Calculated properties

crystal  case  method  ZPE contribution to the reaction energy, taken to the separated products [eV]
Si(001) 2×1 surface without co-adsorbates  reaction I* + H* → HI(g) (recombinative desorption) at the two atoms of one dimer (Si-I and Si-H), lateral cell area of 2.36 nm²  r2SCAN+rVV10  -0.10